Within DFT-HSE06, InV4Se8 (R-3m) is found to have a theoretical band gap of 0.1 eV.
Rb$_{4}$RuO$_{4}$ (I4/m) was studied in DFT-HSE06, where its theoretical band gap equals 2.2 eV.
Within DFT-HSE06, CaAg$_{4}$P$_{2}$ (Cmmm) is found to have a theoretical band gap of 0.0 eV.
Within DFT-r2SCAN, V$_{2}$NiGe (P2$_{1}$/m) is found to have a theoretical band gap of 0.0 eV.
Pa6NpN12 (R-3) was studied in DFT-r2SCAN, where its theoretical band gap equals 1.7 eV.
Within DFT-HSE06, Sr$_{4}$SbAsN (Cmcm) is found to have a theoretical band gap of 0.0 eV.
Within DFT-r2SCAN, CaAuAs (P6$_{3}$/mmc) is found to have a theoretical band gap of 0.0 eV.
Within DFT-HSE06, LiTlTeS3 (Cmcm) is found to have a theoretical band gap of 0.0 eV.
Within DFT-HSE06, C10H11Cl2NO2 (Pc) is found to have a theoretical band gap of 3.4 eV.
Y3Pt2Ge4 (C2/m) was studied in DFT-r2SCAN, where its theoretical band gap equals 0.0 eV.
Within DFT-HSE06, Cs$_{2}$ZnPH (P2$_{1}$/m) is found to have a theoretical band gap of 2.3 eV.
C$_{2}$H$_{8}$N$_{6}$O$_{2}$ (Pna2$_{1}$) was studied in DFT-HSE06, where its theoretical band gap equals 6.8 eV.
Ni$_{6}$GeSe$_{2}$ (I4mm) was studied in DFT-HSE06, where its theoretical band gap equals 0.0 eV.
Within DFT-HSE06, BiMgPuO6 (P-31c) is found to have a theoretical band gap of 2.1 eV.
CsNpCl$_{6}$ (R$\bar{3}$m) was studied in DFT-HSE06, where its theoretical band gap equals 2.5 eV.
Ag$_{4}$S$_{2}$F (Cmcm) was studied in DFT-r2SCAN, where its theoretical band gap equals 0.0 eV.
Na$_{3}$PuSb$_{2}$Se$_{6}$ (C2/m) was studied in DFT-HSE06, where its theoretical band gap equals 2.0 eV.
Within DFT-HSE06, hexagonal RbLi2B3H12 (P6222) is found to have a theoretical band gap of 7.6 eV.
Mo4Mn2Al3C3 (C2/c) was studied in DFT-r2SCAN, where its theoretical band gap equals 0.0 eV.
Nb3PdC (Cmcm) was studied in DFT-r2SCAN, where its theoretical band gap equals 0.0 eV.
AuHf3N2 (P63/mmc) was studied in DFT-r2SCAN, where its theoretical band gap equals 0.0 eV.
Within DFT-HSE06, PbC$_{4}$N$_{6}$ (Pnma) is found to have a theoretical band gap of 4.8 eV.
Within DFT-HSE06, orthorhombic FeCeRbS3 (Cmcm) is found to have a theoretical band gap of 1.2 eV.
Within r²SCAN+rVV10, Ag$_{2}$Te$_{3}$ (Immm) is found to have a theoretical band gap of 0.0 eV.